DFT results

Compound & Case & Functional & Remark & Binding energy (positive if bound) relative to interstitial H 5.3 Å into the amorphous In3GaZn2O8 (Fermi level at the VBM of amorphous In3GaZn2O8) [eV] & Binding energy (positive if bound) relative to interstitial H 5.3 Å into the amorphous In3GaZn2O8 (Fermi level at mid-gap of amorphous In3GaZn2O8) [eV] \\
\hline
substitutional Mg on an In site with added H near the amorphous Al2O3/amorphous In3GaZn2O8 interface & 2.4 Å into the a-In3GaZn2O8 from interface 1 & HSE06 & one site in one model; includes a wider rearrangement of the stack; not checked against measurements & -0.37 & -0.26 \\